We ran r²SCAN+rVV10 on the (01-18) facet of rhombohedral Ba3SrTe2Se2 (R-3m, no. 166) (remark: on (01−18), S next to Ba and Sr, H to Se) and found that its barrier to splitting gaseous H2S in the try's functional is 0.04 eV, its barrier to splitting adsorbed H2S in the try's functional is 0.62 eV, its transition-state energy for splitting H2S in the try's functional is 0.04 eV and its energy of H2S's fragments side by side in the try's functional is 0.01 eV.

When tetragonal LaRhGe (P4/nmm, no. 129) is calculated with r²SCAN, the shear modulus is 34 GPa and the Young's modulus is 87 GPa.

We ran r²SCAN+rVV10 on orthorhombic Cs2AgTaTe4 (Fddd, no. 70) and found that its volume is 40 Å³/atom.

When a Sb-on-Te substitution in triclinic Be7H4Te5 (P1, no. 1) is calculated with the study of a defect (r²SCAN+rVV10, against HSE06's band edges, with one trapped carrier's self-interaction removed), the defect's formation energy in mid-gap, under the growth that favours it is 0.41 eV.

When tetragonal Pd5GaAs (P4/mmm, no. 123) is calculated with r²SCAN, the shear modulus is 65 GPa and the Young's modulus is 173 GPa.

When a neutral vacancy on the O sublattice in spinel zinc gallate (O-rich) is calculated with r²SCAN, the defect formation energy is 5.4 eV.

When tetragonal Li2MnSnO4 (P4_1, no. 76) is calculated with r²SCAN+U, the bulk modulus is 95 GPa.

When Gd8V7O24 (P-1) is calculated with r²SCAN, the volume is 12 Å³/atom.

When orthorhombic cesium tungstate (Pnma, no. 62) is calculated with r²SCAN+rVV10, the density is 5.38 g/cm³ and the cohesive energy is 5.43 eV/atom.

We ran r²SCAN on tetragonal Li4MgIn2GeTe4S4 (P-42m, no. 111) and found that its energy of formation is -0.9 eV/atom.

When the (101) facet of tetragonal Zn2GeSiAs4 (I-4, no. 82) is calculated with r²SCAN, the surface energy is 0.8 J/m2.

When monoclinic Ag2BiBr2F3 (C2/m, no. 12) is calculated with HSE06, the calculated band gap is 3.0 eV.